| Compound | Space group | Case | Theory | Remark | Result |
|---|---|---|---|---|---|
| TiFeP | P6̄2m, no. 189 | - | r²SCAN+SOC | - | DOS near EF (about ±0.4 eV) 0.652 states/eV per atom |
| TaIr₇ | Fm3̄m, no. 225 | neutral C interstitial defect (Cᵢ), 32-site supercell | r²SCAN+SOC | - | DOS near EF (about ±0.4 eV) 0.670 states/eV per atom |
| Ni₃In₇ | Im3̄m, no. 229 | neutral vacancy on the In sublattice (V_{In}) (7-fold site), 40-site supercell | GGA-PBEsol | - | DOS near EF (about ±0.4 eV) 0.371 states/eV per atom |
| RuCuAl₆ | P2/m, no. 10 | neutral vacancy on the Ru sublattice (V_{Ru}), 32-site supercell | GGA-PBEsol | - | DOS near EF (about ±0.4 eV) 0.429 states/eV per atom |
| Cr₂GaC MAX phase | - | substitutional Zr on the Ga site (Zr_{Ga}), doped with 25% zirconium | r²SCAN | - | DOS near EF (about ±0.4 eV) 0.824 states/eV per atom |
| Ta₂PtAl₃ | R3̄m, no. 166 | - | vdW-DF3-opt1 | - | DOS near EF (about ±0.4 eV) 0.481 states/eV per atom |
| ordered Ru₅Si₀.₅Ge₀.₅ | C2/m, no. 12 | - | r²SCAN | - | DOS near EF (about ±0.4 eV) 1.016 states/eV per atom; energy of mixing ΔE_mix (reference states: Ru₅Ge and Ru₅Si, both in space group Cmmm) 1.705 meV/atom |
| LaPtSi2 | Cmcm | neutral Si vacancy (3-fold site), 32-atom cell | GGA-PBEsol | - | DOS near EF (about ±0.4 eV) 0.392 states/eV per atom |
| Ru₁₁Rh₃ | P3m1, no. 156 | substitutional Cu on the Rh site (Cu_{Rh}) (site 2 of 3), doped with 16.7% copper | HISS | doubtful: the differences between the cells may be largely numerical noise or rounding | DOS near EF (about ±0.4 eV) 0.655 states/eV per atom |
| Ta₂VW₃ | P4/mmm, no. 123 | neutral O interstitial defect (Oᵢ), 24-site supercell | r²SCAN+rVV10 | - | DOS near EF (about ±0.4 eV) 0.573 states/eV per atom |
| Hf₅Se₄ | I4/m, no. 87 | - | BEEF-vdW | - | DOS near EF (about ±0.4 eV) 0.508 states/eV per atom |
| Ta₄MoRuC₂N₄ | Cm, no. 8 | - | EV93 | - | DOS near EF (about ±0.4 eV) 0.426 states/eV per atom |
| Ru₁₅Rh | Amm2, no. 38 | neutral Rh-on-Ru antisite (Rh_{Ru}) (site 11 of 11), 48-site supercell | HSE | - | DOS near EF (about ±0.4 eV) 0.665 states/eV per atom |
| Ti₅Ge₂Si | Fmmm, no. 69 | - | DFT-LDA | - | DOS near EF (about ±0.4 eV) 1.087 states/eV per atom |
| ThSiSe | I4/mmm, no. 139 | neutral Se-on-Si antisite (Se_{Si}), 30-site supercell | GGA-PBEsol | doubtful | DOS near EF (about ±0.4 eV) 0.241 states/eV per atom |
| Ti2Pd3In | P-3m1 | Sc substituting for Ti (next to 3 In, 8 Pd and 3 Ti), 1 in 12 | GAM | - | DOS near EF (about ±0.4 eV) 1.159 states/eV per atom |
| ZrPt2S2Te4 | P3m1 | neutral S vacancy (site 2 of 2), 36-atom cell | rev-vdW-DF2 | - | DOS near EF (about ±0.4 eV) 0.392 states/eV per atom |
| SrMnP | P4/nmm | Re substituting for Mn, 1 in 8 | r²SCAN+rVV10 | doubtful | DOS near EF (about ±0.4 eV) 0.461 states/eV per atom; electron spin polarization in an energy window around EF -35.72 %; total spin moment ms of the cell 16.7 Bohr magnetons; largest atomic spin magnetic moment 3.575 Bohr magnetons |
| AmBi | R3̄m, no. 166 | - | r²SCAN | - | DOS near EF (about ±0.4 eV) 1.852 states/eV per atom; largest atomic spin magnetic moment 6.575 Bohr magnetons |
| V₅BGe₃ | P6₃/mcm, no. 193 | substitutional Ti on the vanadium site (Ti_{V}) (8-fold site), 1 in every 20 substituted | HSE12s | - | DOS near EF (about ±0.4 eV) 0.441 states/eV per atom |
| Ru2Co3Al5 | P4/mmm | neutral Al-on-Co antisite (8-fold site), 40-atom cell | r²SCAN | doubtful | DOS near EF (about ±0.4 eV) 0.383 states/eV per atom; electron spin polarization in an energy window around EF 6.75 %; total spin moment ms of the cell 0.699 Bohr magnetons; largest atomic spin magnetic moment 0.707 Bohr magnetons |
| HfNiGe2 | P4/nmm | neutral Hf-on-Ni antisite, 32-atom cell | HSE | - | DOS near EF (about ±0.4 eV) 0.381 states/eV per atom |
| La₂RuNi₃Si₄ | P4̄m2, no. 115 | neutral vacancy on the La sublattice (V_{La}), 30-site supercell | GGA-PBEsol | - | DOS near EF (about ±0.4 eV) 0.488 states/eV per atom |
| La₃Y₁₂Sc | P4/mmm, no. 123 | - | DFT-LDA | - | DOS near EF (about ±0.4 eV) 1.650 states/eV per atom |